Calculated properties

BiAl₂S₄(1 1 0) surface [P4/nnc]; r2SCAN; γ_surf 0.35 J/m^2
Ta₅N₆ [P6₃/mcm], compare: mixture; BEEF-vdW; DFT formation energy E_form (BEEF-vdW) -1.036 eV atom⁻¹; σ(ΔEf) over the BEEF-vdW ensemble 0.210 eV atom⁻¹; spread of ΔE = E − E(competing-phase mixture) 38 meV atom⁻¹; ensemble fraction with E < E(competing-phase mixture) 40 %
Y₈TcSi₇O₂₈ [P1]; r2SCAN; cell volume per atom 13.1 Å³/atom
Ni₂Si₃ [P6₃/mmc]; r2SCAN; E_form -0.38 eV atom⁻¹
Y₃ScO₆ [Ia3̄]; HSE06; total magnetic moment per atom 0.00 Bohr magnetons per atom
Hf₅Ga₃ [P6₃/mcm]; r2SCAN; bulk modulus 128 GPa
SrBi₂O₆ [P3̄1m]; an optimally tuned hybrid (PBE-based, with a spin-orbit correction); calculated difference between the minimum direct gap and the fundamental gap with the optimally tuned hybrid functional 0.14 eV
Sc2C [R-3m]; r2SCAN; modulus of rigidity (G) 49 GPa; elastic modulus 123 GPa